PET-OMAD-S (machine-learned potential) gives Pb3Sn2CdS6 (C2/m) a lowest Γ-point phonon frequency excluding acoustic modes (imaginary reported as negative) of 36.76 cm-1. HSE06 hybrid DFT predicts that tetragonal La2Ir3CuTl4 (P-4m2) (remark: without LO-TO splitting) has a maximum zone-center phonon frequency (no LO-TO splitting) of 172 cm-1. DFT (PBEsol) gives rhombohedral CrCoF6 (R-3) a lowest Γ-point phonon frequency excluding acoustic modes (imaginary reported as negative) of 127.6 cm-1. r2SCAN meta-GGA predicts that triclinic BaAg2SnSe3Te (P1) has a directionally averaged hole effective mass (harmonic mean) of 0.373 m₀ and a median energy of optical transitions of 4.495 eV. rVV10 predicts that C16H6F4N2O2 (P21/c) (at 2 GPa) has a lowest Γ-point phonon frequency excluding acoustic modes (imaginary reported as negative) of 51.96 cm-1. CHGNet 0.3.0 (machine-learned potential) predicts that rhombohedral NiB2SiO6 (R-3) (remark: without LO-TO splitting) has a maximum zone-center phonon frequency (no LO-TO splitting) of 1117 cm-1. HSE06 hybrid DFT predicts that monoclinic CdHgZn2S4 (Pm) (on the lattice of CdHgZn2Se4) has a computed minimum vertical band gap of 1.561 eV. DFT (PBEsol) gives Mg2HgZnSe4 (R3m) a calculated density of 5.056 g/cm3, an average distance from each atom to its closest neighbor of 2.537 Å, a lattice parameter along the a axis of 4.176 Å, a c-axis length of 41.13 Å and an average distance from the Se site to its 4 nearest neighbors of 2.564 Å. MACE-MPA-0 (machine-learned potential) predicts that tetragonal Hf4Ru5In (P4/mmm) has an incompressibility of 187 GPa. SevenNet-l3i5+D3(BJ) (machine-learned potential) predicts that monoclinic In3BAs4 (Cm) has a Debye temperature from elastic constants of 197.8 K. r2SCANh gives hexagonal TiO2 (P6_3/mmc) (at 4 GPa) a computed minimum vertical band gap of 4.835 eV. Measurements on TiO2 (anatase, I41/amd) at ambient pressure find a smallest direct gap of 3.5 eV. r2SCAN meta-GGA predicts that trigonal Ru3CuAl2 (P3m1) has a V/N of 13.5 Å^3/atom.